First-principles data

AlCo (R-3m), (11-20)-layered antiferromagnetic order by PBE (remark: doubtful: it includes the strain energy of another functional's geometry) -> energy relative to the ferromagnetically initialized state 23.68 meV per Co atom
SnCo$_{2}$Au (P-6m2), nonmagnetic calculation by PBE (remark: doubtful: it includes the strain energy of another functional's geometry) -> energy relative to the ferromagnetically initialized state 154.8 meV per Co atom